First-principles data

| Crystal | System | Functional | Remark | Energy of the transition state less that on the clean surface, both relative to the gas [eV] |
|---|---|---|---|---|
| bond-breaking step CH₃CH(CH₃)OH* → CH₃CH(CH₃)O* + hydrogen adatom on molybdenum (110) with a preadsorbed CO density of 10.7 nm⁻² | periodic surface cell of 1.12 square nanometres | rev-vdW-DF2 | this method missed its lab check on clean surfaces' barriers; it binds differently on the clean surface | 1.36 |
| reaction CH3OH* → CH3* + OH* on Ru(10-15) precovered with 2.4 Me-amd per nm² | 1.69 nm² cell, Me-amd: N,N'-dimethylacetamidinate | r2SCAN+rVV10//rev-vdW-DF2 | the same calculation in rev-vdW-DF2 missed its lab check on clean surfaces' barriers; the clean surface was searched harder than the layer; the clean surface's cell may differ in width | 0.51 |